| Compound | Symmetry | Method | Photodiode 3 dB bandwidth [GHz] | Bandwidth × quantum efficiency [GHz] | Saturation photocurrent density [A/cm²] | Quantum efficiency η at λ = 193 nm [%] |
|---|---|---|---|---|---|---|
| Na9ScMo6O24 | R-3 | a photodiode's simulation (drift-diffusion, with HSE06's gap and AMSET on r2SCAN's bands) | 0.02 | 0.02 | 1.31 | 100 |